Computed values

Q: What does DFT-HSE06 give for Sr2Ca(AsO4)2 (space group R-3m)?
A: The calculated band gap is 6.2 eV.

Q: What does DFT-HSE06 give for RbLuHgS3 (space group Cmcm)?
A: The calculated band gap is 3.0 eV.

Task: estimate the DFT-HSE06 result for RbGaI2 (space group R-3m).
Answer: calculated band gap 3.4 eV

Task: estimate the DFT-HSE06 result for PrV2O6(IO3) (space group Pbcm) (remark: 4f levels left out).
Answer: calculated band gap 3.9 eV

Q: What does r2SCAN+rVV10 give for CuC5N2H5I (space group P-1)?
A: The calculated band gap is 0.7 eV.

Q: What does DFT-HSE06 give for LaCmV2O8 (space group I-4m2)?
A: The calculated band gap is 4.2 eV.

Q: What does DFT-HSE06 give for BaGe2 (space group Pnma)?
A: The calculated band gap is 1.0 eV.
In the lab, it shows a band gap of 1.0 eV (orthorhombic).

Task: estimate the DFT-HSE06 result for ZrP2S6 (space group P4_2/m).
Answer: calculated band gap 2.5 eV

Task: estimate the DFT-HSE06 result for KErTe2 (space group R-3m) (remark: 4f levels left out).
Answer: calculated band gap 1.9 eV

Q: What does DFT-HSE06 give for RbCeBeSe3 (space group P2_1/m)?
A: The calculated band gap is 2.9 eV.

Task: estimate the DFT-r2SCAN result for Co2AuTe4 (space group Fd-3m).
Answer: calculated band gap 0.0 eV

Q: What does DFT-r2SCAN give for FrLiSO4 (space group Pnma)?
A: The calculated band gap is 5.7 eV.

Q: What does DFT-HSE06 give for NiOBr (space group P4/nmm)?
A: The calculated band gap is 0.0 eV.

Q: What does DFT-HSE06 give for LiAgCeBr6 (space group P-31c)?
A: The calculated band gap is 2.0 eV.

Task: estimate the DFT-HSE06 result for Ba2CaMnN4 (space group Pbca).
Answer: calculated band gap 1.2 eV

Task: estimate the DFT-HSE06 result for Sr(NO2)2·H2O (space group P2_1).
Answer: calculated band gap 4.2 eV